Calculated properties

Within HSE06, CsK2TlCl4 (P2/m) is found to have a calculated band-gap energy of 5.04 eV.